First-principles data

orthorhombic Pd3AgHg2 (space group #65) was studied in r2SCAN meta-GGA, where its field gradient Vzz (Hg) equals -5.74 ×10²¹ V/m², its field gradient's asymmetry (Hg) equals 0.03, its quadrupole coupling size (Hg) equals 53.7 MHz and its highest NQR line (Hg) equals 26.8 MHz.

orthorhombic SrAu2SiSe4 (space group #23) was studied in r2SCAN+rVV10, where its field gradient Vzz (Au) equals -39.5 ×10²¹ V/m² and its field gradient's asymmetry (Au) equals 0.01.

Within r2SCAN meta-GGA, tetragonal Sr2NiPt4Sb3 (space group #115) is found to have a field gradient Vzz (Ni) of 1.04 ×10²¹ V/m² and a field gradient's asymmetry (Ni) of 0.57.

orthorhombic Sr2Zn (space group #62) was studied in r2SCAN meta-GGA, where its field gradient Vzz (Zn) equals 1.58 ×10²¹ V/m², its field gradient's asymmetry (Zn) equals 0.54, its quadrupole coupling size (Zn) equals 4.67 MHz and its highest NQR line (Zn) equals 1.33 MHz.

Within r2SCAN meta-GGA, Ta4Pt2C (space group Fd-3m) is found to have a field gradient Vzz (Pt) of -9.47 ×10²¹ V/m² and a field gradient's asymmetry (Pt) of 0.00.

Within r2SCAN meta-GGA, monoclinic Mo2Pd6Pt (space group #12) is found to have a field gradient Vzz (Pt) of -13.4 ×10²¹ V/m² and a field gradient's asymmetry (Pt) of 0.37.

monoclinic ZrPt2Cu2 (space group #12) was studied in r2SCAN meta-GGA, where its field gradient Vzz (Pt) equals -10.3 ×10²¹ V/m² and its field gradient's asymmetry (Pt) equals 0.42.

tetragonal V3NiAu (space group #107) was studied in r2SCAN meta-GGA, where its field gradient Vzz (Au) equals -11.6 ×10²¹ V/m², its field gradient's asymmetry (Au) equals 0.03, its quadrupole coupling size (Au) equals 154 MHz and its highest NQR line (Au) equals 76.8 MHz.

Within r2SCAN meta-GGA, tetragonal La2IrPd3Sn4 (space group #115) is found to have a field gradient Vzz (Ir) of -9.61 ×10²¹ V/m² and a field gradient's asymmetry (Ir) of 0.00.

Within r2SCAN meta-GGA, La8Cu2Au (space group C2/m) is found to have a field gradient Vzz (Au) of 7.09 ×10²¹ V/m² and a field gradient's asymmetry (Au) of 0.54.

Ti2Ta2Ir (space group I4/mmm) was studied in r2SCAN meta-GGA, where its field gradient Vzz (Ir) equals -23.9 ×10²¹ V/m², its field gradient's asymmetry (Ir) equals 0.00, its quadrupole coupling size (Ir) equals 471 MHz and its highest NQR line (Ir) equals 236 MHz.

Within r2SCAN meta-GGA, orthorhombic CaIrAl4 (space group #51) is found to have a field gradient Vzz (Ir) of -6.72 ×10²¹ V/m² and a field gradient's asymmetry (Ir) of 0.58.

Au3HfTe4 (space group P-43m) was studied in r2SCAN+rVV10, where its field gradient Vzz (Au) equals -8.77 ×10²¹ V/m², its field gradient's asymmetry (Au) equals 0.00, its quadrupole coupling size (Au) equals 116 MHz and its highest NQR line (Au) equals 58.0 MHz.

Within r2SCAN meta-GGA, monoclinic Y2PtZn2 (space group #12) is found to have a field gradient Vzz (Pt) of -20.0 ×10²¹ V/m² and a field gradient's asymmetry (Pt) of 0.18.

tetragonal MoPt2Cu (space group #123) was studied in r2SCAN meta-GGA, where its field gradient Vzz (Mo) equals 0.04 ×10²¹ V/m², its field gradient Vzz (Pt) equals 3.48 ×10²¹ V/m² and its field gradient's asymmetry (Pt) equals 0.00.

tetragonal Ba3SrZn2 (space group #99) was studied in r2SCAN+rVV10, where its field gradient Vzz (Sr) equals 1.84 ×10²¹ V/m², its field gradient's asymmetry (Sr) equals 0.00, its quadrupole coupling size (Sr) equals 13.5 MHz and its highest NQR line (Sr) equals 2.26 MHz.

Within r2SCAN meta-GGA, monoclinic Hf4AuSb (space group #12) is found to have a field gradient Vzz (Au) of -24.5 ×10²¹ V/m², a field gradient's asymmetry (Au) of 0.93, a quadrupole coupling size (Au) of 324 MHz and a highest NQR line (Au) of 184 MHz.

Within r2SCAN meta-GGA, orthorhombic CuFeIrS4 (space group #74) is found to have a field gradient Vzz (Ir) of -10.5 ×10²¹ V/m², a field gradient's asymmetry (Ir) of 0.17, a quadrupole coupling size (Ir) of 208 MHz and a highest NQR line (Ir) of 104 MHz.

Within r2SCAN meta-GGA, tetragonal MgNi2IrB (space group #123) is found to have a field gradient Vzz (Ir) of -26.9 ×10²¹ V/m², a field gradient's asymmetry (Ir) of 0.00, a quadrupole coupling size (Ir) of 532 MHz and a highest NQR line (Ir) of 266 MHz.

tetragonal Mg2PdPt (space group #139) was studied in r2SCAN meta-GGA, where its field gradient Vzz (Pt) equals 12.7 ×10²¹ V/m² and its field gradient's asymmetry (Pt) equals 0.00.

hexagonal BaPd2Au3 (space group #191) was studied in r2SCAN meta-GGA, where its field gradient Vzz (Au) equals 26.2 ×10²¹ V/m², its field gradient's asymmetry (Au) equals 0.80, its quadrupole coupling size (Au) equals 346 MHz and its highest NQR line (Au) equals 191 MHz.

Within r2SCAN meta-GGA, monoclinic PdPtAu2Sn6 (space group #14) is found to have a field gradient Vzz (Au) of 14.6 ×10²¹ V/m², a field gradient's asymmetry (Au) of 0.40, a quadrupole coupling size (Au) of 193 MHz and a highest NQR line (Au) of 99.2 MHz.

rhombohedral Pd2PtBi2 (space group #166) was studied in r2SCAN meta-GGA, where its field gradient Vzz (Pt) equals -14.3 ×10²¹ V/m² and its field gradient's asymmetry (Pt) equals 0.00.

Within r2SCAN meta-GGA, hexagonal ZrPt2Zn3 (space group #191) is found to have a field gradient Vzz (Pt) of 8.07 ×10²¹ V/m² and a field gradient's asymmetry (Pt) of 0.00.